Computed values

| crystal | system | method | remark | mean abs(C_Q) of ¹¹⁵In over 32 sites where the atom is In [MHz] | ¹¹⁵In quadrupole coupling e²qQ/h (C_Q), smallest magnitude among 32 sites occupied by In [MHz] | upper end of the range of ¹¹⁵In C_Q magnitudes at 32 indium sites [MHz] | 1σ spread in the magnitude of C_Q(¹¹⁵In) across 32 In sites [MHz] | mean magnitude of the ¹¹⁵In quadrupolar coupling constant C_Q over the 12 sites coordinated by 3 O [MHz] | mean magnitude of the ¹¹⁵In quadrupolar coupling constant C_Q over the 13 sites coordinated by 4 O [MHz] |
|---|---|---|---|---|---|---|---|---|---|
| low-density a-InGaZnO4 (ρ = 5.53 g/cm³) | metal with a share of the trapped electrons at an O vacancy holding one H (charge -1; with two electrons trapped on metals) | LAK on r2SCAN geometries | such values missed their lab check, which had only other elements; a learned potential made the glass; some sites may ionize in a larger cell; some sites aren't minima in HSE06; some sites include a lasting rearrangement of the glass; most sites are probably less stable than at charge +1 | 328 | 146 | 579 | 113 | 363 | 292 |